First-principles data

rhombohedral As1 Ca2 Ni3 in No. 166 by PBEsol+DMFT → long-time d-shell moment in the paramagnet (maximum over sites) 0.066 μB, instantaneous d-shell moment (maximum over sites) 0.938 μB, mass enhancement m*/m 1.260
tetragonal Cu1 Fe1 Ir6 in No. 123 by LAK → calculated VBM–CBM gap 0.00 eV